When cubic VMnRuZn (F-43m) is calculated with r2SCAN, the spectral position of the reflectivity minimum is 490 nm and the reflectance at the dip is 50 %. We ran r2SCAN on tetragonal LaRh2AsP (P4/nmm) and found that its resistivity × MFP, worst axis is 35.5 ×10⁻¹⁶ Ω m² and its transport spin polarization is 16 %. We ran r2SCAN+rVV10 on orthorhombic CsTbZnTeSe2 (Cmcm) and found that its m*h,a is 0.20 m_0, its hole mass parallel to the c-axis is 0.98 m_0 and its b-axis hole effective mass is 4.2 m_0. We ran r2SCAN on MgGa (Cmcm) and found that its L* value is 82, its a* coordinate in CIELAB color space is -3, its CIE 1976 b* coordinate is -6 and its C* is 7. We ran r2SCAN on monoclinic Sc6SnP2Se3 (C2/m) and found that its atomic volume is 21 A^3/atom. We ran r2SCAN+rVV10 on monoclinic C12H14CaN2O8 (C2/m) and found that its electron occupation of the 2p subshell per carbon atom is 2.5, its occupied C 2p band center relative to the valence band maximum is -5.19 eV, its electron occupation of the 2p subshell per oxygen atom is 4.8, its occupied O 2p band center relative to the valence band maximum is -3.42 eV, its electron occupation of the 2p subshell per nitrogen atom is 3.7 and its occupied N 2p band center relative to the valence band maximum is -5.29 eV. When monoclinic Ca6Au3Ge5 (Cm) is calculated with r2SCAN, the Fermi-level DOS including spin-orbit effects is 0.37 per eV per atom. When tetragonal NbRuRh2H (P4/mmm) is calculated with r2SCAN, the formation enthalpy is -0.4 eV per atom. When tetragonal AlTiTaO6 (P42nm) is calculated with r2SCAN, the electron effective mass in the ab plane is 2.6 m_0 and the me* along c is 0.95 m_0. When MgIn6Sn5 (Cmmm) is calculated with r2SCAN, the L* value is 95, the a* coordinate in CIELAB color space is 0.00, the CIE 1976 b* coordinate is 0.00 and the C* is 0.00. When KSr2YI8 (P2/m) is calculated with r2SCAN+rVV10, the magnitude of the Sr quadrupole coupling constant is 9.30 MHz, the position of the highest-frequency peak in the strontium NQR spectrum is 1.44 MHz, the Vzz at the Y nucleus is 3.68 ×10²¹ V/m² and the Y-site field-gradient asymmetry parameter is 0.24. We ran r2SCAN on tetragonal Mo2Pt (I41/amd) and found that its D(EF) is 0.89 per eV per atom. We ran r2SCAN on NiZr2Se4 (Cm) and found that its atomic volume is 22 A^3/atom. When tetragonal La2Cu3AuAl4 (P-4m2) is calculated with r2SCAN, the spectral position of the reflectivity minimum is 610 nm and the reflectance at the dip is 49 %. When monoclinic Zr2ZnAs (P21/m) is calculated with r2SCAN, the electron occupation of the 4p subshell per arsenic atom is 3.9 and the arsenic 4p band centre (filled states only, Fermi level at zero) is -4.18 eV. We ran r2SCAN on rhombohedral Sc3MnNi8 (R3m) and found that its formation enthalpy is -0.4 eV per atom. We ran r2SCAN on triclinic SrBi7Ti6O24 (P1) and found that its C24 is -3.9 GPa, its C25 is 0.1 GPa, its C26 is -4.9 GPa, its C34 is -0.6 GPa, its C35 is -3.8 GPa and its C36 is -0.3 GPa. We ran r2SCAN on tetragonal NiCuGa4 (I4/mcm) and found that its absorption cross section per particle volume (C_abs/V) for a small sphere immersed in water, 400 to 700 nm is 12 μm²/μm³ and its absorption cross section per particle volume (C_abs/V) for a small sphere immersed in water, 700 to 1350 nm is 3.3 μm²/μm³. When rhombohedral YSc2Mg9 (R-3m) is calculated with r2SCAN, the average Bader volume of Y is 23.7 Å3, the average Bader volume of Sc is 19.1 Å3 and the average Bader volume of Mg is 16.7 Å3. When tetragonal Hf2TiAlC (P4/mmm) is calculated with r2SCAN, the closest Ti–C contact distance is 2.08 Å, the closest Hf–C contact distance is 2.23 Å and the closest Hf–Al contact distance is 3.05 Å. We ran r2SCAN on monoclinic Cu3S2 (Cm) and found that its absorption cross section per particle volume (C_abs/V) for a small sphere immersed in water, 400 to 700 nm is 7.2 μm²/μm³ and its absorption cross section per particle volume (C_abs/V) for a small sphere immersed in water, 700 to 1350 nm is 25 μm²/μm³. When triclinic Na2GeOsO6 (P1) is calculated with r2SCAN, the electron effective mass at 16° from the normal to the ac plane is 1.9 m_0 and the effective electron mass at 7° to the a direction is 6.8 m_0. When monoclinic Mg2Ni2Sn (C2/c) is calculated with r2SCAN, the ε′(633 nm) is -4.5 and the imaginary permittivity ε″ at 633 nm is 20. We ran r2SCAN on tetragonal Y2IrCu (P4/mmm) and found that its width of the energy range where the principal components of Re ε differ in sign is 0.00 eV and its ⟨ε2^inter⟩ (800–2500 nm) is 25. We ran r2SCAN on orthorhombic Cu2NiAl (Pmmn) and found that its ε′(633 nm) is -9.8 and its imaginary permittivity ε″ at 633 nm is 14. When tetragonal Tb2BiO2 (I4/mmm) is calculated with r2SCAN, the atomic volume is 20 A^3/atom. We ran r2SCAN on monoclinic AgZn11Ga17 (Cm) and found that its average Ag Bader charge is -0.33 e, its average Zn Bader charge is 0.01 e and its average Ga Bader charge is 0.01 e. When Mg3Zn2In (Cmmm) is calculated with r2SCAN, the Zn 3d partial density of states at the Fermi level per eV per Zn atom is 0.005, the In 5s partial density of states at the Fermi level per eV per In atom is 0.097 and the In 5p partial density of states at the Fermi level per eV per In atom is 0.48. When tetragonal HgZnS2 (I-42d) is calculated with r2SCAN, the C11 is 88.1 GPa, the C12 is 59.7 GPa, the C13 is 58.6 GPa, the C33 is 83.5 GPa, the C44 is 33.8 GPa and the C66 is 34.8 GPa. We ran GW (G0W0 from r2SCAN) on AlN (R3m) and found that its calculated bandgap is 5.9 eV. Experiment gives AlN (phase not stated) a band gap of 6.2 eV (extrapolated to 0 K, Varshni fit). When monoclinic KBaVS4 (P21/m) is calculated with r2SCAN+rVV10, the atomic volume is 27 A^3/atom. When hexagonal LaPdAs (P63/mmc) is calculated with r2SCAN, the magnitude of the As quadrupole coupling constant is 62.3 MHz and the position of the highest-frequency peak in the arsenic NQR spectrum is 31.2 MHz.